Simulation summary

| Formula | Space group | Method | Result | experiment |
|---|---|---|---|---|
| antifluorite magnesium stannide | - | vdW-DF2 | lattice constant a 6.931 Å | a = 6.765 Å (antifluorite, 298 K) |
| HoAu2 | I4/mmm | optB88-vdW | lattice constant a 3.722 Å; lattice constant c 9.010 Å | a = 3.676, c = 8.934 Å (CaC2 type) |